Simulation summary

Formula	Symmetry	Case	Theory	Remark	Result
AgRhLa2Mg4	Amm2	neutral vacant lanthanum site (17-fold site), 32-atom cell, from the pure elements	HSE06	doubtful: it includes the strain energy of another functional's geometry	energy of formation 2.86 eV
Pd10Mn	C2/m	(0 0 1) facet, 17.7 Å film	PBEsol	-	work function φ 4.85 eV
La5Se4S	I4/mmm	(100) surface, 8.5 Å film	HSE06	-	calculated band gap Eg 0.00 eV
Al5In2P2As5	R3m	-	PET-MAD-S 1.6 (machine-learned potential)	-	bulk elastic modulus 67 GPa
Sc4Ge3	I-43d	In substituting for Ge, 1 in 12	HSE06	-	substitution energy E_sub 1.73 eV
Al2AuTi3	Cmmm	(0 1 0) facet, 17.6 Å film	BLYP	-	electronic density of states near the Fermi level (within about 0.2 eV) 1.186 states/eV per atom
Al2ZrHf3	P-3m1	-	r2SCAN	-	crystal density 9.450 g/cm^3; nearest-neighbor distance averaged over all atoms 2.846 angstrom; a 4.837 angstrom; cell parameter along the c axis 5.902 angstrom; mean Zr–neighbor distance (11 nearest neighbors) 3.124 angstrom; mean Hf–neighbor distance (11 nearest neighbors) 3.053 angstrom
ZnCdTe2	P-4m2	neutral interstitial oxygen atom, 32-atom cell, from the pure elements	r2SCAN	-	energy of formation -0.42 eV
Ru3CuAl2	P-3m1	(11-20) surface, 4.2 Å film	r2SCAN	-	electronic density of states near the Fermi level (within about 0.2 eV) 1.207 states/eV per atom
EuF3	Pnma	(1 0 0) facet, 9.9 Å film	HSE06	-	net spin moment 1.50 Bohr magnetons per atom
β-NaFeO2-type SnMgN2	-	(1 0 0) facet, 5.9 Å film	PET-OMat-S (machine-learned potential)	-	E_surf 1.41 J m⁻²
VMnRbCl6	P312	(11-20) facet, 12.6 Å film	PBEsol	-	E_surf 0.18 J m⁻²
Sn3CuBa2	Fmmm	neutral vacant barium site (next to 4 Cu and 8 Sn), 24-atom cell	r2SCAN	-	electronic density of states near the Fermi level (within about 0.4 eV) 0.432 states/eV per atom
NiUBa2O6	Fm-3m	-	PBEsol	-	atomic volume 14.0 Å3/atom
SrMg5P4	P-3m1	(11-20) surface, 8.4 Å film	PBEsol	-	E_vac − E_VBM 4.34 eV
Pt2ZrS2Se4	Cm	freestanding sheet, 2 layers	sX-LDA	-	calculated band gap Eg 0.97 eV
MoTiSe4	-	arsenic-on-selenium substitution (next to 1 Mo and 2 Ti) in a sheet, 12.5% As	LDA	-	electronic density of states near the Fermi level (within about 0.4 eV) 0.742 states/eV per atom
L12 Pt3Cr	Pm-3m	indium-on-chromium substitution, 1 in 8	r2SCAN+rVV10	doubtful	net spin magnetisation per cell 20.97 Bohr magnetons
AlTi4CNO	Imm2	-	r2SCAN+rVV10	doubtful: it includes the strain energy of another functional's geometry	alloy formation enthalpy from the P-6m2 parent compounds Ti4AlC2O and Ti4AlN2O -27.20 meV/atom
L12 Pd3Ti	-	(3 1 1) facet, 5.8 Å film	PBEsol	-	work function φ 4.48 eV
GaTi4GeN2	P-6m2	(11-20) facet, 4.5 Å film	vdW-DF3-opt1	doubtful: it includes the strain energy of another functional's geometry	E_surf 2.28 J m⁻²
ZnRh2Y2	C2/c	(0 1 0) facet, 10.6 Å film	HSEsol	-	calculated band gap Eg 0.00 eV
InPdPtCa	F-43m	-	r2SCAN	-	atomic volume 18.9 Å3/atom
CsSnS3	-	(110) film, about 7 Å thick	TM	-	conduction band minimum below the vacuum level 2.84 eV